DFT results

Zr₂MnGa (No. 123) by DFT (r2SCAN) => field gradient Vzz (Zr) 1.28 ×10²¹ V/m², field gradient's asymmetry (Zr) 0.00, quadrupole coupling size (Zr) 5.45 MHz, highest NQR line (Zr) 1.64 MHz, field gradient Vzz (Mn) -1.30 ×10²¹ V/m², field gradient's asymmetry (Mn) 0.00
SrLaAgSe3 (P21/m) by r²SCAN+rVV10 shifted to the HSE06 gap => theoretical onset above band gap 0.10 eV, onset of direct absorption at 10 per μm 3.21 eV, direct absorption at 589 nm 1.4 per μm, efficiency of an ideal solar cell 0.5 μm thick by direct absorption 17.6 %
Ca₂Ni₃PtSn₄ (No. 115) by DFT (r2SCAN) => interband ε2 (0.5 eV) 86, interband ε2 (0.75 eV) 54, interband ε2 (1 eV) 28, interband ε2 (1.25 eV) 18, interband ε2 (1.5 eV) 19, interband ε2 (2 eV) 10
C₇H₄N₂O₂Se (No. 4) by r²SCAN+rVV10 => nearest neighbours (C–H) 1.08 Å, nearest neighbours (C–N) 1.16 Å, nearest neighbours (O–N) 1.23 Å, nearest neighbours (C–C) 1.38 Å, nearest neighbours (C–Se) 1.83 Å
TiV₂Pd (No. 40) by DFT (r2SCAN) => volume 15 Å³/atom
Tl2Sc2UTe6 (C2/m) by r²SCAN+rVV10 => distance to the next valence band of its spin 0.05 eV
K3OsO4(OH)2 (P21/m) by DFT (r2SCAN) => site moments (Os) 0.36 μB
C₄H₁₂N₂O₉SU (No. 12) by r²SCAN+rVV10 => mean Bader basin volume (N) 6.5 Å³, mean Bader basin volume (H) 5.8 Å³, mean Bader basin volume (U) 14.7 Å³, mean Bader basin volume (C) 9.2 Å³, mean Bader basin volume (O) 16.3 Å³, mean Bader basin volume (S) 3.5 Å³
As₂S₃ (No. 62) by r²SCAN+rVV10 => hole mass (along b) 0.71 m_e, hole mass (along c) 6.1 m_e, hole mass (along a) 8.5 m_e
RbPdU₂S₄ (No. 63) by DFT (r2SCAN) => electrons per atom (filled shells, Rb 4p) 6.0, band centre from the Fermi level (filled shells, Rb 4p) -11.60 eV, electrons per atom (filled shells, Pd 4d) 9.2, band centre from the Fermi level (filled shells, Pd 4d) -2.90 eV, electrons per atom (filled shells, U 6d) 2.3, electrons per atom (filled shells, U 5f) 3.0
CaSn₄ (No. 74) by DFT (r2SCAN) => reflectance (450 nm) 75 %, reflectance (550 nm) 76 %, reflectance (633 nm) 77 %, reflectance (650 nm) 76 %
Sc₃Mg₃Pd₂Au (No. 189) by DFT (r2SCAN) => energy of formation -0.6 eV/atom
Li₄CrW₂SbO₁₂ (No. 1) by r²SCAN+U shifted to the HSE06 gap => refractive index at 589 nm (at 18° from a) 2.25, refractive index at 589 nm (at 41° from c) 2.25, refractive index at 589 nm (at 33° from b) 2.31
Ti₄TaBi₂ (No. 140) by DFT (r2SCAN) => mean Bader charge (Ti) 0.99 e, mean Bader charge (Ta) -1.56 e, mean Bader charge (Bi) -1.19 e
Zr2Cr3Mn (C2/m) by DFT (r2SCAN) => field gradient Vzz (Zr) 1.55 ×10²¹ V/m², field gradient's asymmetry (Zr) 0.10, quadrupole coupling size (Zr) 6.61 MHz, highest NQR line (Zr) 1.98 MHz, field gradient Vzz (Mn) -2.97 ×10²¹ V/m², field gradient's asymmetry (Mn) 0.60
NbMnFeGa (No. 216) by DFT (r2SCAN) => electrons per atom (filled shells, Ga 4s) 1.2, band centre from the Fermi level (filled shells, Ga 4s) -7.63 eV, electrons per atom (filled shells, Ga 4p) 2.8, band centre from the Fermi level (filled shells, Ga 4p) -3.34 eV
CuSiF6 (P-1) by DFT (r2SCAN) => bulk over shear modulus 1.33, longitudinal sound speed 4.63 km/s, transverse sound speed 2.84 km/s, mean sound speed 3.13 km/s, Debye temperature 420 K, minimum lattice thermal conductivity 1.2 W/(m K)
PrAuGe (No. 186) by DFT (r2SCAN) => resistivity times mean free path along worst axis 86.4 ×10⁻¹⁶ Ω m²
CaRuSb2 (P4/nmm) by DFT (r2SCAN) => energy of formation -0.6 eV/atom
SnV3O8 (P1) by r²SCAN+U => density 5.36 g/cm³
RbFeSi₃O₈ (No. 2) by r²SCAN+U shifted to the HSE06 gap => refractive index at long wavelengths 1.57, electronic permittivity 2.48, refractive index at 589 nm 1.59, birefringence at long wavelengths 0.018, birefringence at 589 nm 0.021, Abbe number 45
Zn₂VO₃(PO₄) (No. 8) by hybrid DFT (HSE06) => theoretical band gap 3.9 eV
CsYbGeTe₃ (No. 63) by r²SCAN+rVV10 => states at the Fermi level 0.79 per eV per atom
Fe₂GeO₅ (No. 2) by r²SCAN+U => elastic constant (C44) 67.9 GPa, elastic constant (C55) 94.9 GPa, elastic constant (C66) 58.9 GPa, elastic constant (C14) 5.0 GPa, elastic constant (C15) -14.1 GPa, elastic constant (C16) -7.4 GPa